Q: What does r²SCAN give for Zr5Ge3Te (P21/c)?
A: The magnetic moment is 0.00 μ_B/atom.

Task: estimate the r²SCAN result for Cd₂In₄N₇Ni₂₁Sb (P4/mmm, no. 123).
Answer: magnetic moment 0.00 μ_B/atom